Simulation summary

When the AlCl3 adsorbate on the Al termination of Al3Ta(110) with an existing CH3O adlayer (8.6 CH3O nm⁻²) (1.4 nm² cell) is calculated with rev-vdW-DF2 (remark: the surface itself rearranges; the layer rearranges into a lower form than its reference; it may split as it lands), the Al-Cl bond length of the adsorbed species is 2.10 Å.